r²SCAN run on hexagonal GaN (P6_3mc), Mn substituting for Ga at an a-type threading edge dislocation (TED), Burgers vector 1/3⟨11-20⟩, line along [0001], glide plane (1-100), core structure: 8 ring, one defect per 10.4 Å of line (remark: this method missed its lab check in Si; the clean core has a lower form, which was corrected for) finished: binding energy to the dislocation (positive if they attract, Fermi level at mid-gap, charge -1 at the core and 0 in the bulk) = 1.12 eV, binding energy to the dislocation (positive if they attract, charge +1) = 1.83 eV, binding energy to the dislocation (positive if they attract, charge 0) = 1.27 eV, binding energy to the dislocation (positive if they attract, charge -1) = 1.36 eV
r²SCAN run on cubic GaAs (F-43m), interstitial lithium at the 30° Shockley partial with an gallium core, Burgers vector 1/6⟨112⟩, line along ⟨110⟩, glide plane (111), core structure: glide set, with its core atoms paired along the line, one defect per 16.0 Å of line (remark: this method missed its lab check in Si; includes the potential of a charged line, which depends on the cell) finished: binding energy to the dislocation (positive if they attract, charge +1) = 0.71 eV
r²SCAN run on cubic SiC (F-43m), substitutional As on the Si site at the Si core of a Lomer dislocation, Burgers vector 1/2⟨110⟩, line along ⟨110⟩, glide plane (001), core structure: 5/7 ring, one defect per 12.3 Å of line (remark: this method missed its lab check in Si; the crystal between the cell's cores is strongly sheared) finished: binding energy to the dislocation (positive if they attract, Fermi level 0.34 eV above the valence band) = 0.78 eV, binding energy to the dislocation (positive if they attract, Fermi level 1.66 eV above the valence band) = 0.78 eV
r²SCAN run on cubic BAs (F-43m), B-site Cd in the core of the 90° B-core Shockley partial, Burgers vector 1/6⟨112⟩, line along ⟨110⟩, glide plane (111), core structure: glide set, with the double-period reconstruction, one defect per 13.5 Å of line (remark: this method missed its lab check in Si) finished: binding energy to the dislocation (positive if they attract, Fermi level 0.11 eV above the valence band) = 2.00 eV, binding energy to the dislocation (positive if they attract, Fermi level 0.54 eV above the valence band) = 1.40 eV
HSE06 on r²SCAN geometries run on InP (F-43m), Ga on P's site at the In core of the 90° Shockley partial, Burgers vector 1/6⟨112⟩, line along ⟨110⟩, glide plane (111), core structure: glide set, with the double-period reconstruction, one defect per 16.7 Å of line (remark: the same calculation in r2SCAN missed its lab check in Si) finished: binding energy to the dislocation (positive if they attract, charge 0) = 1.89 eV
dielectric-dependent r²SCAN hybrid on r²SCAN geometries run on C (Fd-3m), Al on C's site at the 90° Shockley partial, Burgers vector 1/6⟨112⟩, line along ⟨110⟩, glide plane (111), core structure: glide set, with the double-period reconstruction, one defect per 10.1 Å of line (remark: the same calculation in r2SCAN missed its lab check in Si) finished: binding energy to the dislocation (positive if they attract, charge -1) = 3.55 eV
r²SCAN run on Si (Fd-3m), Mn on Si's site at the Lomer edge dislocation, Burgers vector 1/2⟨110⟩, line along ⟨110⟩, glide plane (001), core structure: 5/7 ring, one defect per 15.4 Å of line (remark: this method missed its lab check; may be much too strong, as the cell's other dislocations add to the shear; the crystal between the cell's cores is strongly sheared) finished: binding energy to the dislocation (positive if they attract, Fermi level at mid-gap, charge -1 at the core and 0 in the bulk) = 1.28 eV, binding energy to the dislocation (positive if they attract, charge 0) = 1.08 eV, binding energy to the dislocation (positive if they attract, charge -1) = 1.40 eV
dielectric-dependent r²SCAN hybrid on r²SCAN geometries run on hexagonal AlN (P6_3mc), substitutional H on the N site at a pure-screw threading dislocation (b = c), b = [0001], line direction [0001], lowest-energy core found, one defect every 10.0 Å along the line (remark: the same calculation in r2SCAN missed its lab check in Si) finished: binding energy to the dislocation (positive if they attract, Fermi level at mid-gap, charge 0 at the core and +2 in the bulk) = 4.59 eV
r²SCAN run on cubic GaP (F-43m), substitutional S on the P site at the Ga core of the Lomer edge dislocation, Burgers vector 1/2⟨110⟩, line along ⟨110⟩, glide plane (001), core structure: 5/7 ring, one defect per 15.4 Å of line (remark: this method missed its lab check in Si; includes the potential of a charged line, which depends on the cell; the crystal between the cell's cores is strongly sheared) finished: binding energy to the dislocation (positive if they attract, Fermi level 0.34 eV above the valence band) = 0.98 eV, binding energy to the dislocation (positive if they attract, Fermi level 1.14 eV above the valence band) = 0.98 eV